First-principles data

Calculations on PbAl2TiO6 (space group P4/mmm) with TPSS yield a direction-averaged hole mass mh (harmonic mean) of 0.384 m0.